Simulation summary

formula	symmetry	theory	result
VPtSe2Te2	P-3m1	rVV10	single-crystal elastic constant C13 29.90 GPa; single-crystal elastic constant C33 44.27 GPa; single-crystal elastic constant C44 20.52 GPa; largest on-site spin moment 1.477 μB; Poisson's ratio ν_H in the Hill approximation 0.322
ScPt2Cd	P4/mmm	DFT (PBEsol)	single-crystal elastic constant C13 114.7 GPa; single-crystal elastic constant C33 263.0 GPa; single-crystal elastic constant C44 68.68 GPa; Poisson's ratio ν_H in the Hill approximation 0.362